Simulation summary

KNa2HfCl8 (space group P2/m) / r2SCAN+rVV10 / E_coh (SOC): 3.63 eV atom⁻¹
C12H9ClN4Pt (space group C2/c) / r2SCAN+rVV10 / E_coh (SOC): 5.14 eV atom⁻¹